Simulation summary

r2SCAN run on near-interface Ga dangling bond (three N neighbours) with an extra Br, SiO2 on polar-face GaN, 0.7 Å from the SiO2/Ga-face GaN(0001) interface (interface 1), on the GaN side (remark: one site in one model; the site was built around H, so may be tight; a lower structure may be missing; the passivant also bonds to other atoms; a nearby site is lower; a lower state of another sort isn't counted; not checked against measurements) finished: binding energy Eb referenced to an isolated Br atom, positive for a bound state, with the defect charge unchanged at +1 = 0.87 eV
HISS run on a Si dangling bond (backed by three O) with added Br near the interface of SiO2 on Si0.75Ge0.25(110) strained to Si, 4.3 Å into the amorphous SiO2 from interface 2 (remark: one site in one model; the site was built around H, so may be tight; a lower structure may be missing; not checked against measurements) finished: binding energy Eb referenced to an isolated Br atom, positive for a bound state, with the defect charge unchanged at 0 = 3.89 eV, Eb vs. free Br atom (EF = EV of Si0.75Ge0.25, positive when bound) = 3.10 eV, binding energy relative to an isolated Br atom with the Fermi level at midgap of Si0.75Ge0.25 (positive = bound) = 3.68 eV, Eb vs. free Br atom (EF = Ec of Si0.75Ge0.25, > 0 if bound) = 3.89 eV
r2SCAN run on Br added to a threefold-coordinated C atom (bonded to three Si) near the interface of SiO2 with the polar surfaces of 4H-SiC, 1.0 Å deep in 4H-SiC, interface 2, C-face (000-1) 4H-SiC/SiO2 (remark: one site in one model; the site was built around H, so may be tight; a lower structure may be missing; not checked against measurements) finished: binding energy Eb referenced to an isolated Br atom, positive for a bound state, with the defect charge unchanged at 0 = 0.64 eV, energy gained on binding a free Br atom with the Fermi level at the top of the 4H-SiC valence band = 0.64 eV, Br binding energy Eb (free-atom reference, positive if bound, EF at 4H-SiC midgap) = 0.64 eV, Eb vs. free Br atom (EF = Ec of 4H-SiC, > 0 if bound) = -0.60 eV